DFT results

P4Se3 (tetraphosphorus triselenide) (R3m), temperature: 600, bands: hse06, doping: 21; Boltzmann transport with scattering in proportion to the density of states (r2SCAN's bands fitted to HSE06's, with spin-orbit coupling); thermoelectric power for 10²¹ electrons/cm³ at 600 K assuming a relaxation time inversely proportional to the density of states -9 μV/K; Seebeck coefficient at 600 K and a hole concentration of 10²¹ cm⁻³ with a scattering rate proportional to the density of states 143 μV/K
NiHfSi2O7 (C2); r2SCAN+U; volumetric mass density 5.39 g/cm^3; energy above the convex hull of competing phases 55 meV/atom
Li3PbBi3ZnCl16 (P-4); DFT (r2SCAN); V/N 24.3 Å³/atom
ZrAsTe (C2/m); DFT (r2SCAN); V/N 26.2 Å³/atom
ordered Mg0.5Cd0.5Sb (P212121), temperature: 900, bands: hse06, carriers: holes, doping: 19; r2SCAN's bands fitted to HSE06's (with spin-orbit coupling); electronic band gap used (HSE06 hybrid functional, spin-orbit effects included) 0.78 eV
Zn2Pt3O8 (R-3m), temperature: 300; Boltzmann equation in PET-MAD, on a structure that the potential relaxed and DFT didn't; fractional contribution of the wave-like channel to κph at room temperature from the BTE using a machine-learning potential (MLP) 1.25 %; four-phonon scattering fraction for heat-carrying phonons at room temperature (BTE, MLIP) 7.3 %; phonon mean free path at which the normalized cumulative κL reaches 0.5 (BTE with an MLFF, T = 300 K) 160.6 nm; lattice contribution to the a-axis thermal conductivity at room temperature (MLFF + BTE) 31.78 W/(m·K); phononic thermal conductivity κph parallel to the crystallographic b axis at room temperature from the BTE with a machine learning potential (MLP) 31.78 W/(m·K); κph ∥ c (300 K, BTE, ML potential) 6.75 W/(m·K)
Cu(BF4)F (P-1); HSE06, on the structure from r2SCAN+U+rVV10; electronic part of the relative permittivity (εel) 2.01
RuAs4 (P-1); r2SCAN+rVV10; V/N 18.9 Å³/atom
LiCa7Lu2BiS4F16 (I4mm), (107) surface; r2SCAN+rVV10; surface energy 0.77 J m⁻²
Pb2S5 (C2), temperature: 300, bands: hse06, carriers: holes, doping: 19; strained cells' levels (r2SCAN, without spin-orbit coupling); valence-band deformation potential 3.3 eV
Ge8Se7S (P-1); phonons at Γ and the response to a field (r2SCAN+rVV10); DC dielectric constant specified in the AMSET settings 18.9; effective polar-mode energy Epo 26 meV
RbKHgGe (Ama2); G₀W₀@r2SCAN; onset energy of fast electron-initiated impact ionization (G0W0) 2.4 eV; calculated G0W0 quasiparticle gap used in the ionisation rate calculation 0.64 eV; G0W0 onset energy for rapid impact ionization by hot holes 1.4 eV; G_0W_0 lifetime τe at E − E_CBM = 15 eV 0.36 fs
Hf3Ti2TaN6 (Cm); DFT-PBEsol (remark: relaxed again into space group C2/m); logarithmic average phonon frequency ω_log 20.5 meV; London penetration depth λL in the clean limit 38 nm; superconducting coherence length in the clean limit 28 nm; spread of SC gap Δ(k) over the FS 37 %; λ⟨ω²⟩ 1183 meV²
BaB3N3F2 (P-3); DFT (r2SCAN); calculated band gap 5.07 eV
ordered PbTe0.5Se0.25S0.25 (R-3m); r2SCAN+rVV10; volumetric mass density 8.06 g/cm^3; energy above the convex hull of competing phases 16 meV/atom; E_coh 3.44 eV/atom
Ac4SbS3 (I4/mmm); DFT (r2SCAN); energy width ΔE of the transparent range above the lowest plasmon resonance 0.03 eV; width of the hyperbolic energy window 0.00 eV; chroma in the L*a*b* color space 16; lightness in CIE L*a*b* colour space 39; red–green coordinate a* 12; CIELAB b* -10
LaNb2O6 (Pmma); DFT (r2SCAN); energy width ΔE of the transparent range above the lowest plasmon resonance 2.45 eV; width of the hyperbolic energy window 0.60 eV; chroma in the L*a*b* color space 12; lightness in CIE L*a*b* colour space 32; red–green coordinate a* -3; CIELAB b* -12
CoRh2O4 (P21/m); r2SCAN, with a whole hole; absorption cross-section at the first O K-edge peak with a full core hole 1.291 Mb; full-core-hole first-peak position in O 1s XAS 531.1 eV; O K-edge E0 (first inflection, FCH) 530.3 eV; position of the most intense feature in the oxygen K-edge spectrum calculated with a full 1s hole 531.1 eV
Y3P2Te (P-3m1), spin-orbit: if heavy; the Boltzmann equation for a metal (r2SCAN, scaled by Ziman's formula, with PBEsol's spin-orbit correction); r2SCAN Ziman electron-phonon resistivity at 77 K, SOC-corrected where applicable 2.44 micro-ohm cm
Co3Ge2 (Pnma); DFT (r2SCAN); ΔHf -0.03 eV/atom
NaGaO2 (sodium gallate) (Pna21), temperature: 300; DFT (r2SCAN); largest eigenvalue of κ_lat (r2SCAN, phonon BTE, T = 300 K) 10.42 W/(m·K); directionally averaged lattice thermal conductivity κl at room temperature for a monoisotopic composition (Peierls–Boltzmann equation, r2SCAN) 9.32 W/(m·K); four-phonon contribution to the total scattering rate of heat-carrying phonons at room temperature (BTE, r2SCAN) 8.2 %; MFP below which phonons contribute 50% of κ_lat at room temperature (r²SCAN, BTE) 51.3 nm; κph,a (300 K, r2SCAN BTE) 7.84 W/(m·K); b-axis κl at room temperature obtained by solving the BTE with the r²SCAN functional 10.42 W/(m·K)
HgGa2SiAs4 (I-42m), (102) surface; DFT (r2SCAN); surface energy 0.62 J m⁻²
NaCoGe2O6 (C2/m); hybrid DFT (HSE06); calculated direct gap Eg^dir 4.93 eV
Mn2RhO6 (P42/mnm), gap: own, wavelength: 365, period: 100, width: 30, height: 150; Meep, on r2SCAN+U; ER of the wire-grid polarizer (WGP) at 365 nm 19.0 dB; optical transmission through the wire-grid polarizer (WGP) at 365 nm 70 %